Calculated properties

Formula, Symmetry, Functional, Imaginary part of the interband dielectric function at 0.5 eV, Imaginary part of the interband dielectric function at 0.75 eV, Imaginary part of the interband dielectric function at 1 eV, Imaginary part of the interband dielectric function at 1.25 eV, Imaginary part of the interband dielectric function at 1.5 eV, Imaginary part of the interband dielectric function at 2 eV
orthorhombic CaPdGa2Al, Imm2, r²SCAN, 30, 29, 23, 26, 23, 20